Simulation summary

When the (001) surface of Ca3Ga4Si2 in C2/m (16.5 Å film) is calculated with PBEsol, the workfunction is 3.8 eV.
We ran r²SCAN on an intermetallic Ti2Au(001) slab in I4/mmm (t_film = 5.6 Å) and found that its workfunction is 4.0 eV.
When an intermetallic HfAu5(100) slab in C2/m (t_film = 4.4 Å) is calculated with HSE06, the workfunction is 4.7 eV.
When an In4SbSe3(100) slab in I4/mmm (t_film = 8.8 Å) is calculated with HSE06, the workfunction is 4.3 eV.
We ran BLYP on the (001) surface of MgPd2Ag6 in C2/m (18.0 Å film) and found that its workfunction is 4.0 eV.
We ran r²SCAN on an intermetallic RhCoZnSn(110) slab in F-43m (t_film = 8.6 Å) (remark: doubtful) and found that its workfunction is 4.5 eV.
When a (11-20) slab of yttrium copper silicide YCuSi in P-6m2 (t_film = 8.1 Å) is calculated with HSE06, the workfunction is 3.8 eV.
When an intermetallic FeCo2Ni2(11-20) slab in R3m (t_film = 6.1 Å) is calculated with PBEsol, the workfunction is 4.5 eV.
When a (001) film of MgRhZn (about 14 Å thick (on the ordered crystal's own axes)) is calculated with mBEEF, the workfunction is 3.9 eV.
We ran WC on the (001) surface of RhPt8Al2 in C2/m (5.9 Å film) and found that its workfunction is 4.8 eV.
We ran PBEsol on a (11-20) slab of tantalum niobium carbide TaNbC in P3m1 (t_film = 6.2 Å) and found that its workfunction is 3.6 eV.
When a tungsten diarsenide(010) slab in C2/m (t_film = 8.2 Å) is calculated with LDA, the workfunction is 4.9 eV.
When a (010) slab of scandium hafnium carbide ScHf5C6 in C2/m (t_film = 4.9 Å) is calculated with HSE06, the workfunction is 3.9 eV.
When an intermetallic Ni5Cu(11-20) slab in P-6m2 (t_film = 3.7 Å) is calculated with PBEsol, the workfunction is 4.6 eV.
When an intermetallic Zr5Ru4Ni(110) slab in P4/mmm (t_film = 9.1 Å) is calculated with r²SCAN+rVV10, the workfunction is 4.3 eV.
We ran PBEsol on an intermetallic CoCuAl2(110) slab in Fm-3m (t_film = 10.2 Å) and found that its workfunction is 4.8 eV.
When an intermetallic Ir2CoAl4(0001) slab in R-3m (t_film = 13.3 Å) is calculated with r²SCAN, the workfunction is 4.5 eV.
When a thin (010)-oriented layer of ruthenium silicide Ru2Si (with a thickness of about 8 Å) is calculated with HSE12, the workfunction is 4.8 eV.
We ran HSE06 on a thin (110)-oriented layer of intermetallic Pt8Pd (approximately 12 Å thick, {100} in cubic notation) and found that its workfunction is 5.8 eV.
When a (110) slab of cobalt germanide Co7Ge3 in C2/m (t_film = 14.3 Å) is calculated with PBEsol, the workfunction is 4.8 eV.
When the (100) surface of VNi in P4/nmm (8.8 Å film) is calculated with HSE06, the workfunction is 3.9 eV.
When an intermetallic MgSc2Hf(110) slab in P4/mmm (t_film = 11.3 Å) is calculated with r²SCAN+SOC, the workfunction is 3.4 eV.
We ran r²SCAN on an intermetallic Ti2TaIr(110) slab in P4/mmm (t_film = 6.5 Å) and found that its workfunction is 4.5 eV.
We ran LDA on an intermetallic Co4NiAl5(110) slab in P4/mmm (t_film = 8.0 Å) and found that its workfunction is 5.0 eV.